ordered Ga₀.₆₂₅Al₀.₃₇₅As (space group P4̄m2), substitutional Sn on the Ga site (site 2 of 2), 1 out of 20
functional: r2SCAN
a: 8.060 Å
lattice parameter c: 5.693 Å
mean distance between the dopant and its 4 nearest neighbours: 2.619 Å
ΔV_atom/V_atom: 1.366 %